Simulation summary

formula	system	theory	remark	result
Cl at the [1-10] Σ19 (116) symmetric tilt grain boundary in bcc Mo	one impurity atom per 0.61 nm²	PBEsol	only its sign in r2SCAN was checked against measurements	Rice-Wang embrittlement energy per solute atom, signed negative for embrittlers and positive for cohesion enhancers, solute not redistributed after cleavage -2.90 eV
substitutional Mg at the Al site of the Σ5 (310)[001] symmetric tilt grain boundary in CsCl-type NiAl	one impurity atom per 0.78 nm²	r2SCAN	not checked against measurements; the host has moments that may be an artifact	Rice-Wang embrittlement energy per solute atom, signed negative for embrittlers and positive for cohesion enhancers, solute not redistributed after cleavage -0.01 eV; change in work of separation per unit area (solute left in its as-cleaved position) 0.00 J/m²; free-surface segregation energy ΔE_seg^FS in NiAl, relative to the solute on a substitutional bulk site, with the solute where cleavage leaves it (negative = segregation favored) -0.40 eV
S replacing Al at the Σ11(113)[1-10] symmetric tilt GB of L1_2-Al3Sc	one impurity atom per 1.11 nm²	RPBE	not checked against measurements	Rice-Wang embrittlement energy per solute atom, signed negative for embrittlers and positive for cohesion enhancers, solute not redistributed after cleavage -1.13 eV
N segregated to the coincidence interface between Mo(110) and TiN(001)	areal solute density 1/0.84 nm⁻², commensurate 12:10 surface cells, θ = 26.2°, ε(TiN) = -1.9%, -4.1%	PBEsol	the same calculation in r2SCAN missed its lab check; an idealized interface, with no sites tried inside the TiN; the fracture surfaces are metastable	Rice-Wang ΔW_sep per solute, solute retained on the cleaved TiN surface (< 0 embrittling) 3.03 eV
interfacial P in the Ru(0001)/Ti-TiN(111) coincidence interface (Ti-terminated TiN)	areal solute density 1/1.01 nm⁻², commensurate 16:13 surface cells, θ = 13.9°, ε(TiN) = 0.3%, 0.3%	PBEsol	the same calculation in r2SCAN missed its lab check; an idealized interface, with no sites tried inside the TiN; the conductor would break within itself first	Rice-Wang strengthening energy per solute atom (positive = strengthening, negative = embrittling), solute remaining on the Ru surface -1.04 eV
Sn at the Σ11 (113)[1-10] symmetric tilt grain boundary in fcc Rh	one solute atom per 0.84 nm²	r2SCAN	only its sign was checked against measurements	Δ(2γ_int) per solute atom in the Rice-Wang model, solute at its most stable site on either fracture surface (negative = embrittling) -1.33 eV; Δ(2γ_int), solute at its most stable site on either fracture surface -0.25 J/m²
F in hcp Ru at the symmetric tilt grain boundary with boundary plane (10-12) and rotation axis [1-210]	one impurity atom per 0.69 nm²	PBEsol	only its sign in r2SCAN was checked against measurements	Δ(2γ_int) per solute atom in the Rice-Wang model, solute at its most stable site on either fracture surface (negative = embrittling) -4.59 eV
H at the Ir(111)/α-quartz SiO2(0001) coincidence interface with O-terminated SiO2	areal solute density 1/0.83 nm⁻², commensurate 13:4 surface cells, θ = 13.9°, ε(SiO2) = -0.4%, -0.4%	RPBE	the same calculation in r2SCAN missed its lab check; an idealized interface, with no sites tried inside the SiO2; the partner has distorted; the fracture surfaces are metastable; the bare oxygen-rich face may have a lower form	Rice-Wang strengthening energy per solute atom (positive = strengthening, negative = embrittling), solute remaining on the Ir surface 0.70 eV
interstitial C at the Σ3 (112)[1-10] symmetric tilt grain boundary in RhAl with the CsCl structure	one impurity atom per 0.87 nm²	RPBE	not checked against measurements	Δ(2γ_int) per solute atom in the Rice-Wang model, solute at its most stable site on either fracture surface (negative = embrittling) -0.92 eV
Zr segregant at the Ti-terminated Cu(111)/TiN(111) coincidence interface	areal solute density 1/0.66 nm⁻², commensurate 4:3 surface cells, θ = 30°, ε(TiN) = -2.4%, -2.4%	RPBE	the same calculation in r2SCAN missed its lab check; an idealized interface, with no sites tried inside the TiN; the conductor would break within itself first	Rice-Wang ΔW_sep per solute, solute retained on the cleaved TiN surface (< 0 embrittling) 0.75 eV
tin at the coherent interface between copper (111) and bilayer hexagonal BN	areal solute density 1/0.66 nm⁻², commensurate 1:1 surface cells, θ = 0°, ε(BN) = 0.7%, 0.7%	rev-vdW-DF2	the same calculation in r2SCAN missed its lab check; an idealized interface, with no sites tried inside the BN; includes a transfer of charge that parted faces wouldn't have	Rice-Wang ΔW_sep per solute, solute retained on the cleaved BN surface (< 0 embrittling) 3.35 eV
Cl substituting for Ru at the Σ3 (111)[1-10] symmetric tilt grain boundary in CsCl-type RuAl	one solute atom per 0.62 nm²	PBEsol	not checked against measurements; the fracture surfaces are metastable	Δ(2γ_int) per solute atom in the Rice-Wang model, solute at its most stable site on either fracture surface (negative = embrittling) -5.32 eV
grain-boundary Mn in fcc Ir, S11 (113)[1-10] symmetric tilt boundary	one impurity atom per 0.86 nm²	PBEsol	only its sign in r2SCAN was checked against measurements	Rice-Wang embrittlement energy per solute atom, signed negative for embrittlers and positive for cohesion enhancers, solute not redistributed after cleavage -0.04 eV
In at the coincidence interface of Cu(111) with Ta-terminated WC-type TaN(0001)	one solute atom per 0.66 nm², matched at 4:3 surface cells, rotated by 30°, TaN strained by -0.6% and -0.6%	r2SCAN	this method missed its lab check; an idealized interface, with no sites tried inside the TaN; the host has moments that may be an artifact; the conductor would break within itself first	Rice-Wang strengthening energy per solute atom (positive = strengthening, negative = embrittling), solute remaining on the Cu surface -1.17 eV; areal change in interface separation energy caused by the solute, solute left on the Cu surface -0.28 J/m²
N at the coincidence-lattice interface between Rh(111) and Si-terminated 3C-SiC(111)	areal solute density 1/0.75 nm⁻², commensurate 4:3 surface cells, θ = 30°, ε(SiC) = 0.7%, 0.7%	r2SCAN	this method missed its lab check; an idealized interface, with no sites tried inside the SiC; the conductor would break within itself first; includes a transfer of charge that parted faces wouldn't have	Rice-Wang ΔW_sep per solute, solute retained on the cleaved SiC surface (< 0 embrittling) -1.81 eV; areal change in work of separation caused by the solute (negative if embrittling), solute on the SiC fracture surface -0.39 J/m²
W at the Σ3 (111)[1-10] symmetric tilt grain boundary in fcc Cu	one solute atom per 0.66 nm²	PBEsol	only its sign in r2SCAN was checked against measurements	Δ(2γ_int) per solute atom in the Rice-Wang model, solute at its most stable site on either fracture surface (negative = embrittling) 0.05 eV
tantalum at the coincidence-lattice interface of molybdenum (110) with the (0001) face of β-phase Si3N4	areal solute density 1/1.05 nm⁻², commensurate 15:2 surface cells, θ = 19.5°, ε(Si3N4) = 3.6%, 1.5%	PBEsol	the same calculation in r2SCAN missed its lab check; an idealized interface, with no sites tried inside the Si3N4	Rice-Wang strengthening energy per solute atom (positive = strengthening, negative = embrittling), solute remaining on the Mo surface 0.29 eV
Si-doped Rh(111)/bcc Ta(110) coincidence interface	one solute per 0.75 nm² of interface, lattice-matched at 6:5 surface cells with a 19.5° twist, mismatch strain of -0.4% and -2.4% taken up by Ta	RPBE	the same calculation in r2SCAN missed its lab check; an idealized interface, with no sites tried inside the Ta; the conductor would break within itself first	Rice-Wang strengthening energy per solute atom (positive = strengthening, negative = embrittling), solute remaining on the Ta surface 0.76 eV
Ir-site Cl at the commensurate IrAl(110)/TaN(0001) heterointerface, with TaN in the WC structure type and Ta-terminated	areal solute density 1/1.14 nm⁻², commensurate 9:16 surface cells, θ = 5.9°, ε(TaN) = -0.4%, -4.2%	PBEsol	the same calculation in r2SCAN missed its lab check; an idealized interface, with no sites tried inside the TaN; the conductor would break within itself first	Rice-Wang ΔW_sep per solute, solute retained on the cleaved IrAl surface (< 0 embrittling) -2.89 eV
bcc W Σ5 (310)[001] symmetrical tilt grain boundary with F impurity	one impurity atom per 0.79 nm²	RPBE	only its sign in r2SCAN was checked against measurements	Rice-Wang embrittlement energy per solute atom, signed negative for embrittlers and positive for cohesion enhancers, solute not redistributed after cleavage -4.15 eV
interstitial B at the Σ5 (310)[001] symmetric tilt grain boundary in θ-CuAl2	one solute atom per 0.91 nm²	PBEsol	not checked against measurements	Δ(2γ_int) per solute atom in the Rice-Wang model, solute at its most stable site on either fracture surface (negative = embrittling) -0.16 eV
O at the coincidence-lattice interface between Cu(111) and Si-terminated 3C-SiC(111)	areal solute density 1/0.72 nm⁻², commensurate 13:9 surface cells, θ = 13.9°, ε(SiC) = -1.4%, -1.4%	RPBE	the same calculation in r2SCAN missed its lab check; an idealized interface, with no sites tried inside the SiC; the conductor would break within itself first	Rice-Wang strengthening energy per solute atom (positive = strengthening, negative = embrittling), solute remaining on the Cu surface 0.71 eV
As substituting for Si at the coincidence interface of tetragonal WSi2(110) with Si-terminated 3C-SiC(111)	one solute atom per 0.71 nm², matched at 4:9 surface cells, rotated by 0.2°, SiC strained by -1.7% and -2.5%	RPBE	the same calculation in r2SCAN missed its lab check; an idealized interface, with no sites tried inside the SiC	Rice-Wang ΔW_sep per solute, solute retained on the cleaved WSi2 surface (< 0 embrittling) -0.12 eV
interstitial C at the coincidence interface of NiAl(110) with Ta-terminated WC-type TaN(0001)	one solute atom per 1.51 nm², matched at 13:20 surface cells, rotated by 16.1°, TaN strained by 1.5% and -0.6%	RPBE	the same calculation in r2SCAN missed its lab check; an idealized interface, with no sites tried inside the TaN; a lower, rearranged form isn't counted; the conductor would break within itself first	Rice-Wang ΔW_sep per solute, solute retained on the cleaved NiAl surface (< 0 embrittling) 1.00 eV
S substituting for Al at the coincidence interface of Al3Sc(111) with Si-terminated 3C-SiC(111)	areal solute density 1/1.16 nm⁻², commensurate 4:13 surface cells, θ = 13.9°, ε(SiC) = 4.1%, 4.1%	PBEsol	the same calculation in r2SCAN missed its lab check; an idealized interface, with no sites tried inside the SiC; the conductor would break within itself first; includes a transfer of charge that parted faces wouldn't have	Rice-Wang ΔW_sep per solute, solute retained on the cleaved SiC surface (< 0 embrittling) -0.11 eV
interstitial N at the coincidence interface of RuAl(110) with Ta-terminated WC-type TaN(0001)	areal solute density 1/1.51 nm⁻², commensurate 6:10 surface cells, θ = 24.7°, ε(TaN) = 1.6%, -0.5%	RPBE	the same calculation in r2SCAN missed its lab check; an idealized interface, with no sites tried inside the TaN; the conductor would break within itself first	Rice-Wang ΔW_sep per solute, solute retained on the cleaved TaN surface (< 0 embrittling) -1.88 eV
Au (fcc) sigma-7 (321)[-111] symmetric tilt grain boundary with Pb solute	one impurity atom per 0.95 nm²	PBEsol	only its sign in r2SCAN was checked against measurements	Δ(2γ_int) per solute atom in the Rice-Wang model, solute at its most stable site on either fracture surface (negative = embrittling) -1.04 eV
H segregant at the Ti-terminated Al(111)/TiN(111) coincidence interface	areal solute density 1/0.90 nm⁻², commensurate 13:12 surface cells, θ = 16.1°, ε(TiN) = -1.7%, -1.7%	PBEsol	the same calculation in r2SCAN missed its lab check; an idealized interface, with no sites tried inside the TiN; the fracture surfaces are metastable; the conductor would break within itself first	Rice-Wang ΔW_sep per solute, solute retained on the cleaved TiN surface (< 0 embrittling) -1.37 eV
interstitial O at the coincidence interface of B20 CoSi(001) with bcc Ta(110)	one solute per 1.15 nm² of interface, lattice-matched at 6:15 surface cells with a 1° twist, mismatch strain of 2.7% and -3.2% taken up by Ta	r2SCAN	this method missed its lab check; an idealized interface, with no sites tried inside the Ta; may not be fully relaxed; the host has moments that may be an artifact; the interface was relaxed in a higher electronic state; the conductor would break within itself first	Rice-Wang ΔW_sep per solute, solute retained on the cleaved CoSi surface (< 0 embrittling) 1.06 eV; areal change in work of separation caused by the solute (negative if embrittling), solute on the CoSi fracture surface 0.15 J/m²
P at the coincidence interface of Rh(111) with N-terminated TiN(111)	one solute atom per 1.00 nm², matched at 16:13 surface cells, rotated by 13.9°, TiN strained by -0.4% and -0.4%	PBEsol	the same calculation in r2SCAN missed its lab check; an idealized interface, with no sites tried inside the TiN	Rice-Wang strengthening energy per solute atom (positive = strengthening, negative = embrittling), solute remaining on the Rh surface -1.18 eV
Sb on the Si site at the (101) twin boundary in MnP-type NiSi	one impurity atom per 1.01 nm²	RPBE	not checked against measurements; the fracture surfaces are metastable	Δ(2γ_int) per solute atom in the Rice-Wang model, solute at its most stable site on either fracture surface (negative = embrittling) -1.37 eV
Al substituted on the Si site in the B20 CoSi(001)/O-terminated low-quartz SiO2(0001) coincidence interface	areal solute density 1/1.54 nm⁻², commensurate 8:7 surface cells, θ = 0°, ε(SiO2) = 2.9%, 1.8%	RPBE	the same calculation in r2SCAN missed its lab check; an idealized interface, with no sites tried inside the SiO2; the partner has distorted; the host has moments that may be an artifact; the interface was relaxed in a higher electronic state; the conductor would break within itself first; the fracture surfaces are metastable; the bare oxygen-rich face may have a lower form	Rice-Wang ΔW_sep per solute, solute retained on the cleaved CoSi surface (< 0 embrittling) 0.52 eV